Calculated properties

Compound  Symmetry  Case  Method  Result
TiNbMoSi₆  No. 3  neutral antisite Mo on the Ti sublattice, calculated in a cell of 36 atoms  DFT-PBEsol  density of states within about 0.4 eV of the Fermi energy 0.329 states/eV per atom
δ-Ni₂Al₃ (0001)  -  14.8 Å thick film  DFT-PBE  specific surface energy 1.7 J/m2